With DFT-r2SCAN, we obtain for the recoil ejection of AlF from the surface of fluorinated α-phase Al₂O₃(0001), 5.1 terminal and 5.1 bridging fluorine atoms per square nanometre (kick along the outward normal to the group AlF as a whole with ligands that it shared with its neighbours, which has 5 Al-O and 2 F-Al bonds to the surface and whose Al lies 3.24 Å below the highest atom, 1.37 nm² cell at 0 K) a mean Bader charge on the bonded O neighbors before the kick of -1.66 e.